Task: estimate the PBEsol result for AsCdCs2K2P [R-3m] (ordered, space group R-3m, 100% unlike pairs).
Answer: hole mass (harmonic mean over directions) 1.259 m_e and energy relative to the R3m order -0.067 meV/atom

Q: What does r²SCAN+D3(BJ) give for ordered Ga0.75Al0.25Te0.25Se0.75 [P3m1] (at p = 2 GPa)?
A: The hole mass (harmonic mean over directions) is 0.287 m_e.